Calculated properties

Q: What does HISS give for Si on Hf's site near the interface of orthorhombic Hf0.5Zr0.5O2(100) on amorphous SiO2 (4.5 Å into the orthorhombic Hf0.5Zr0.5O2 from interface 1, at a site bonded to 7 O) (remark: one site in one model; the same calculation in HSE06 missed its lab check)?
A: The transition level above valence band of orthorhombic Hf0.5Zr0.5O2 (0/-2) is 5.81 eV.